First-principles data

We ran r2SCAN+rVV10 on a W atom (in F5W; bonded to 5 F, and to 2 O of the surface) of reacted WF6 (split into F5W (on Ga and O) and F (on Ga)) on bare β-Ga2O3(010) (coverage 0.73 per nm²) (remark: the surface is metastable, as it has a lower form; other products may be lower) and found that its shortest W–F bond is 1.83 angstrom, its longest W–F bond is 2.28 angstrom, its minimum W–O bond distance to the substrate is 1.81 angstrom, its longest W–O bond length to the surface is 1.97 angstrom and its height h above the top non-H atom of the adsorbate-free slab is 1.6 angstrom. We ran r2SCAN+rVV10 on a W atom (bonded to 6 F) of intact adsorbed WF6 on surface-fluorinated (-111)-oriented monoclinic HfO2 (fluorine areal density 18.3 nm⁻²) (coverage 0.76 per nm²) (remark: the surface is metastable, as it has a lower form; a bond of the surface opens) and found that its shortest W–F bond is 1.82 angstrom, its longest W–F bond is 1.91 angstrom and its height h above the top non-H atom of the adsorbate-free slab is 1.9 angstrom.